DFT results

## cubic AlPtMo₆ [Pm3̄], +2% uniaxial strain along [001]
r2SCAN results
remark: doubtful
N(E) within ~0.2 eV of E_F: 0.565 states/eV per atom

## hexagonal MgLi [P6̄m2], +1.5% biaxial strain in the (10-10) plane
PBEsol results
N(E) within ~0.2 eV of E_F: 0.468 states/eV per atom
avg. Fermi velocity v_F: 8.220 10⁵ m/s
strain energy per atom: 0.716 meV/atom
average in-plane stress (σ_xx + σ_yy)/2 (tensile > 0): 0.356 GPa

## Ga3AlN2As2 [P3m1], on the lattice of Ga3AlN2P2
PBEsol results
N(E) within ~0.2 eV of E_F: 0.116 states/eV per atom

## rock salt titanium nitride
PBE+D3(BJ)-ATM results
N(E) within ~0.2 eV of E_F: 0.413 states/eV per atom
avg. Fermi velocity v_F: 7.165 10⁵ m/s

## NiAs-type MoN [P63/mmc]
PW91 results
N(E) within ~0.2 eV of E_F: 0.487 states/eV per atom
avg. Fermi velocity v_F: 6.718 10⁵ m/s

## tetragonal AlNiCo [I4mm], -1.5% uniaxial strain along [110]
PBE results
N(E) within ~0.2 eV of E_F: 1.440 states/eV per atom
avg. Fermi velocity v_F: 1.780 10⁵ m/s
spin polarization around the Fermi energy: -58.98 %
maximum site-projected spin moment: 0.757 μB
strain energy per atom: 0.887 meV/atom
uniaxial stress σ (positive in tension): -0.344 GPa

## Ag5AuIn2 [C222], +1.6% uniaxial strain along [010]
PBE results
remark: doubtful: the k-mesh, or the interpolation on it, may be too coarse
N(E) within ~0.2 eV of E_F: 0.287 states/eV per atom

## Zr2CS MAX phase [P63/mmc]
PBE results
N(E) within ~0.2 eV of E_F: 0.195 states/eV per atom

## rhombohedral Ni₃CoSi₄ [R3], -1% uniaxial strain along [0001]
rev-vdW-DF2 results
N(E) within ~0.2 eV of E_F: 0.274 states/eV per atom

## tetragonal Ta₂LaNaO₆ [P4/mmm], -1% biaxial strain in the (110) plane
PBE results
N(E) within ~0.2 eV of E_F: 0.252 states/eV per atom

## tetragonal selenium dioxide [P4₂/mnm]
LDA results
remark: doubtful
N(E) within ~0.2 eV of E_F: 0.027 states/eV per atom

## rhombohedral VZrC₂ [R3̄m], -2.4% uniaxial strain along [11-20]
PBE results
N(E) within ~0.2 eV of E_F: 0.447 states/eV per atom
avg. Fermi velocity v_F: 3.974 10⁵ m/s
strain energy per atom: 8.562 meV/atom
uniaxial stress σ (positive in tension): -10.46 GPa

## CuSn3O4 [P4mm], +1% biaxial strain in the (001) plane
r²SCAN+rVV10 results
N(E) within ~0.2 eV of E_F: 0.206 states/eV per atom
strain energy per atom: 2.097 meV/atom
average in-plane stress (σ_xx + σ_yy)/2 (tensile > 0): 2.158 GPa

## cubic InCa₃ [Fm3̄m]
r2SCAN results
N(E) within ~0.2 eV of E_F: 0.658 states/eV per atom
avg. Fermi velocity v_F: 4.275 10⁵ m/s

## TiCl2 [P-3m1], at 1.5 GPa
optB88-vdW results
N(E) within ~0.2 eV of E_F: 0.669 states/eV per atom

## hexagonal Cu₅Ca [P6/mmm], +1.5% biaxial strain in the (0001) plane, other dimensions held
PBEsol results
N(E) within ~0.2 eV of E_F: 0.425 states/eV per atom
average in-plane stress (σ_xx + σ_yy)/2 (tensile > 0): 2.894 GPa

## Heusler InAg₂Li [Fm3̄m]
r2SCAN results
N(E) within ~0.2 eV of E_F: 0.266 states/eV per atom
avg. Fermi velocity v_F: 13.05 10⁵ m/s

## hexagonal PbV₃ [P6₃/mmc], +1% biaxial strain in the (0001) plane
r2SCAN results
N(E) within ~0.2 eV of E_F: 1.127 states/eV per atom
strain energy per atom: 1.937 meV/atom
average in-plane stress (σ_xx + σ_yy)/2 (tensile > 0): 2.160 GPa

## GaSn [P63/mmc]
PBE results
N(E) within ~0.2 eV of E_F: 0.479 states/eV per atom
avg. Fermi velocity v_F: 10.95 10⁵ m/s
relative total energy (Imm2 phase taken as zero): -0.11 meV/atom

## tetragonal VMnBa₂O₆ [P4/mmm]
AM05+U results
N(E) within ~0.2 eV of E_F: 0.125 states/eV per atom
spin polarization around the Fermi energy: 98.46 %
maximum site-projected spin moment: 3.618 μB

## tetragonal NiPtSi [I4̄m2], on the lattice of PtPdSi
PBEsol results
N(E) within ~0.2 eV of E_F: 0.558 states/eV per atom
avg. Fermi velocity v_F: 5.416 10⁵ m/s
maximum site-projected spin moment: 0.000 μB

## trigonal MoHfS₂Te₂ [P3m1], +0.8% biaxial strain in the (0001) plane
SCAN results
N(E) within ~0.2 eV of E_F: 0.324 states/eV per atom

## monoclinic Al₄Ni₂NbTa [Cm], at 2.5 GPa
LDA results
N(E) within ~0.2 eV of E_F: 0.745 states/eV per atom

## W3Ag [P2/m], -3% uniaxial strain along [010]
PBEsol results
N(E) within ~0.2 eV of E_F: 0.621 states/eV per atom

## Ag3Cu3Sn2 [R3m]
PW91 results
N(E) within ~0.2 eV of E_F: 0.237 states/eV per atom

## orthorhombic TiZrCr₂N₄ [Pmm2], +1.5% uniaxial strain along [010]
rSCAN results
remark: doubtful
N(E) within ~0.2 eV of E_F: 0.264 states/eV per atom
spin polarization around the Fermi energy: -44.18 %
maximum site-projected spin moment: 2.633 μB

## Hf3Nb2C5 [I4/mmm]
WC results
N(E) within ~0.2 eV of E_F: 0.281 states/eV per atom

## cubic Co₃Ni [Pm3̄m]
PBEsol results
remark: doubtful
N(E) within ~0.2 eV of E_F: 1.089 states/eV per atom
spin polarization around the Fermi energy: -72.21 %
aggregate Young's modulus Y (VRH): 307.2 GPa
elastic constant C11: 333.2 GPa
elastic constant C12: 189.2 GPa
Poisson's ratio from the Hill-averaged bulk and shear moduli: 0.284

## TiVO4, sheet, +1.6% biaxial strain in its plane
LDA (VWN) results
N(E) within ~0.2 eV of E_F: 0.600 states/eV per atom
spin polarization around the Fermi energy: 99.07 %
maximum site-projected spin moment: 0.836 μB

## tetragonal AgAsO₂ [P4mm], at 1.5 GPa
AM05 results
remark: doubtful
N(E) within ~0.2 eV of E_F: 0.110 states/eV per atom

## hexagonal NiCu₅ [P6̄m2]
r2SCAN results
N(E) within ~0.2 eV of E_F: 0.431 states/eV per atom

## tetragonal Cr₂WTaN₂ [P4mm]
PBE results
remark: doubtful
N(E) within ~0.2 eV of E_F: 0.390 states/eV per atom